Calculated properties

At the DFT-LDA level, polar orthorhombic (Pca21) Hf0.5Zr0.5O2 with Ge on 6.25% of the cation sites ((111) film at +2% biaxial strain, one quasi-random Hf15Zr15Ge2O64 cell, uniform polarization reversal with the polar and spacer layers swapping roles) (remark: not checked against measurements) shows a reaction energy of polarization switching, E_final − E_initial, without dopant rearrangement of 0.6 meV per formula unit and a P_s along c (ΔP/2) of 42.3 μC/cm². At the DFT-LDA level, Hf0.5Zr0.5O2 (polar orthorhombic, Pca2_1) with Y on 6.25% of cation sites and O-site vacancies of which 1.56% of O sites are compensating and 3.12% uncompensated (stress-free, one quasi-random Hf15Zr15Y2O61 cell, uniform polarization reversal with the polar and spacer layers swapping roles) (remark: not checked against measurements; an electronic state is unsure) shows a reaction energy of polarization switching, E_final − E_initial, without dopant rearrangement of 16.4 meV per formula unit and a P_s along c (ΔP/2) of 51.6 μC/cm². According to DFT-LDA, polar orthorhombic (Pca21) ZrO2 with Ga on 6.25% of the cation sites and Nb on 6.25% of the cation sites (stress-free, one quasi-random Zr28Ga2Nb2O64 cell, uniform polarization reversal with the polar and spacer layers swapping roles) (remark: not checked against measurements) has a reaction energy of polarization switching, E_final − E_initial, without dopant rearrangement of 8.7 meV per formula unit and a P_s along c (ΔP/2) of 52.4 μC/cm². According to DFT (PBEsol), Pca2₁ Hf0.5Zr0.5O2 with Gd on 12.5% and Ta on 12.5% of the cation sites (stress-free, one quasi-random Hf12Zr12Gd4Ta4O64 cell, uniform polarization reversal with the polar and spacer layers swapping roles) (remark: not checked against measurements) has a reaction energy of polarization switching, E_final − E_initial, without dopant rearrangement of -9.8 meV per formula unit and a P_s along c (ΔP/2) of 52.9 μC/cm². According to r2SCAN+rVV10, Ge-doped polar orthorhombic (Pca2_1) ZrO2 with Ge on 3.12% of the cation sites and uncompensated vacancies on 1.56% of the O sites (stress-free, one quasi-random Zr31GeO63 cell, uniform polarization reversal with the polar and spacer layers swapping roles) (remark: not checked against measurements) has a reaction energy of polarization switching, E_final − E_initial, without dopant rearrangement of 17.7 meV per formula unit and a P_s along c (ΔP/2) of 48.7 μC/cm². At the DFT-LDA level, polar orthorhombic (Pca21) Hf0.5Zr0.5O2 with Ti on 6.25% of the cation sites ((001) film at +3% biaxial strain, one quasi-random Hf15Zr15Ti2O64 cell, uniform polarization reversal through the tetragonal structure) (remark: not checked against measurements; the tetragonal structure is no minimum here, so the path may pass by others) shows a reaction energy of polarization switching, E_final − E_initial, without dopant rearrangement of 2.8 meV per formula unit and a P_s along c (ΔP/2) of 43.7 μC/cm². At the DFT-LDA level, polar orthorhombic (Pca21) Hf0.5Zr0.5O2 with Ca on 3.12% of the cation sites and compensating vacancies on 1.56% of the O sites ((001) film at +2% biaxial strain, one quasi-random Zr16Hf15CaO63 cell, uniform polarization reversal through the tetragonal structure) (remark: not checked against measurements; the tetragonal structure is no minimum here, so the path may pass by others) shows a reaction energy of polarization switching, E_final − E_initial, without dopant rearrangement of 12.6 meV per formula unit and a P_s along c (ΔP/2) of 46.1 μC/cm². According to r2SCAN meta-GGA, polar orthorhombic (Pca21) ZrO2 with Mg on 3.12% of the cation sites and compensating vacancies on 1.56% of the O sites ((111) film at -2% biaxial strain, one quasi-random Zr31MgO63 cell, uniform polarization reversal through the tetragonal structure) (remark: not checked against measurements) has a reaction energy of polarization switching, E_final − E_initial, without dopant rearrangement of 9.9 meV per formula unit and a P_s along c (ΔP/2) of 50.5 μC/cm². At the DFT (PBEsol) level, polar orthorhombic (Pca21) ZrO2 with Si on 6.25% of the cation sites, with the dopants filling adjacent cation planes in turn, normal to the polar phase's c axis (stress-free, Zr30Si2O64 cell, uniform polarization reversal with the polar and spacer layers swapping roles) (remark: not checked against measurements) shows a reaction energy of polarization switching, E_final − E_initial, without dopant rearrangement of -27.9 meV per formula unit and a P_s along c (ΔP/2) of 42.4 μC/cm². At the r2SCAN meta-GGA level, w-Al0.75Sc0.25N:B with B at 8.33% of cation sites ((0001) film at 0% biaxial strain, one quasi-random Al32Sc12B4N48 cell, uniform polarization reversal through the layered hexagonal structure) (remark: not checked against measurements) shows a reaction energy of polarization switching, E_final − E_initial, without dopant rearrangement of 12.4 meV per formula unit. At the r2SCAN meta-GGA level, polar orthorhombic (Pca21) Hf0.5Zr0.5O2 with Cr on 6.25% of the cation sites and compensating vacancies on 1.56% of the O sites (stress-free, one quasi-random Hf15Zr15Cr2O63 cell, uniform polarization reversal with the polar and spacer layers swapping roles) (remark: not checked against measurements) shows a reaction energy of polarization switching, E_final − E_initial, without dopant rearrangement of 19.5 meV per formula unit and a P_s along c (ΔP/2) of 44.5 μC/cm². At the DFT-LDA level, polar orthorhombic (Pca21) ZrO2 with uncompensated vacancies on 6.25% of the O sites (stress-free, Zr32O60 cell, uniform polarization reversal with the polar and spacer layers swapping roles) (remark: not checked against measurements; an electronic state is unsure; a structure has almost no gap, so the k-mesh may be too coarse) shows a reaction energy of polarization switching, E_final − E_initial, without dopant rearrangement of 27.2 meV per formula unit. At the r2SCAN meta-GGA level, polar orthorhombic (Pca21) ZrO2 with Ni on 3.12% of the cation sites and compensating vacancies on 1.56% of the O sites (stress-free, one quasi-random Zr31NiO63 cell, uniform polarization reversal through the tetragonal structure) (remark: not checked against measurements) shows a reaction energy of polarization switching, E_final − E_initial, without dopant rearrangement of 20.1 meV per formula unit and a P_s along c (ΔP/2) of 47.4 μC/cm². At the DFT-LDA level, Y,Ce-codoped polar orthorhombic (Pca2_1) HfO2 with Y on 6.25% and Ce on 3.12% of the cation sites and compensating vacancies on 1.56% of the O sites (stress-free, one quasi-random Hf29Y2CeO63 cell, uniform polarization reversal with the polar and spacer layers swapping roles) (remark: not checked against measurements) shows a reaction energy of polarization switching, E_final − E_initial, without dopant rearrangement of 22.8 meV per formula unit and a P_s along c (ΔP/2) of 49.0 μC/cm². At the DFT-LDA level, polar orthorhombic (Pca21) HfO2 with Si on 3.12% of the cation sites (stress-free, one quasi-random Hf31SiO64 cell, uniform polarization reversal with the polar and spacer layers swapping roles) (remark: not checked against measurements) shows a reaction energy of polarization switching, E_final − E_initial, without dopant rearrangement of 0.1 meV per formula unit and a P_s along c (ΔP/2) of 52.3 μC/cm². At the DFT-LDA level, polar orthorhombic (Pca21) Hf0.5Zr0.5O2 with Ti on 3.12% of the cation sites (stress-free, one quasi-random Zr16Hf15TiO64 cell, uniform polarization reversal with the polar and spacer layers swapping roles) (remark: not checked against measurements) shows a reaction energy of polarization switching, E_final − E_initial, without dopant rearrangement of 0.3 meV per formula unit and a P_s along c (ΔP/2) of 57.1 μC/cm². At the r2SCAN meta-GGA level, polar orthorhombic (Pca21) Hf0.5Zr0.5O2 with Zn on 3.12% of the cation sites and compensating vacancies on 1.56% of the O sites (stress-free, one quasi-random Zr16Hf15ZnO63 cell, uniform polarization reversal with the polar and spacer layers swapping roles) (remark: not checked against measurements) shows a reaction energy of polarization switching, E_final − E_initial, without dopant rearrangement of 16.8 meV per formula unit and a P_s along c (ΔP/2) of 48.2 μC/cm². According to r2SCAN+rVV10, polar orthorhombic (Pca21) Hf0.5Zr0.5O2 with Pb on 3.12% of the cation sites and compensating vacancies on 1.56% of the O sites (stress-free, one quasi-random Zr16Hf15PbO63 cell, uniform polarization reversal with the polar and spacer layers swapping roles) (remark: not checked against measurements) has a reaction energy of polarization switching, E_final − E_initial, without dopant rearrangement of 25.1 meV per formula unit and a P_s along c (ΔP/2) of 50.2 μC/cm². According to DFT-LDA, polar orthorhombic (Pca21) HfO2 with Ca on 3.12% of the cation sites and compensating vacancies on 1.56% of the O sites ((001) film at +3% biaxial strain, one quasi-random Hf31CaO63 cell, uniform polarization reversal with the polar and spacer layers swapping roles) (remark: not checked against measurements) has a reaction energy of polarization switching, E_final − E_initial, without dopant rearrangement of 9.3 meV per formula unit and a P_s along c (ΔP/2) of 43.2 μC/cm². At the r2SCAN+rVV10 level, Sc/F co-substituted polar orthorhombic ZrO2, Sc at 6.25% of the cation sublattice and F at 3.12% of the anion sublattice (stress-free, one quasi-random Zr30Sc2O62F2 cell, uniform polarization reversal with the polar and spacer layers swapping roles) (remark: not checked against measurements) shows a reaction energy of polarization switching, E_final − E_initial, without dopant rearrangement of 33.8 meV per formula unit and a P_s along c (ΔP/2) of 51.4 μC/cm². At the DFT (PBEsol) level, polar orthorhombic (Pca21) Hf0.5Zr0.5O2 with Ge on 6.25% of the cation sites (stress-free, one quasi-random Hf15Zr15Ge2O64 cell, uniform polarization reversal with the polar and spacer layers swapping roles) (remark: not checked against measurements) shows a reaction energy of polarization switching, E_final − E_initial, without dopant rearrangement of -0.1 meV per formula unit and a P_s along c (ΔP/2) of 45.6 μC/cm². According to r2SCAN meta-GGA, Pca2₁ Hf0.5Zr0.5O2 with Ga on 12.5% and Nb on 12.5% of the cation sites (stress-free, one quasi-random Hf12Zr12Ga4Nb4O64 cell, uniform polarization reversal with the polar and spacer layers swapping roles) (remark: not checked against measurements) has a reaction energy of polarization switching, E_final − E_initial, without dopant rearrangement of 10.4 meV per formula unit and a P_s along c (ΔP/2) of 31.1 μC/cm². At the r2SCAN meta-GGA level, Gd,Ce-codoped polar orthorhombic (Pca2_1) HfO2 with Gd on 6.25% and Ce on 3.12% of the cation sites and compensating vacancies on 1.56% of the O sites (stress-free, one quasi-random Hf29Gd2CeO63 cell, uniform polarization reversal with the polar and spacer layers swapping roles) (remark: not checked against measurements) shows a reaction energy of polarization switching, E_final − E_initial, without dopant rearrangement of 21.8 meV per formula unit and a P_s along c (ΔP/2) of 44.5 μC/cm². At the DFT (PBEsol) level, polar orthorhombic (Pca21) Hf0.5Zr0.5O2 with Si on 6.25% of the cation sites ((111) film at 0% biaxial strain, one quasi-random Hf15Zr15Si2O64 cell, uniform polarization reversal with the polar and spacer layers swapping roles) (remark: not checked against measurements) shows a reaction energy of polarization switching, E_final − E_initial, without dopant rearrangement of -1.8 meV per formula unit and a P_s along c (ΔP/2) of 42.5 μC/cm².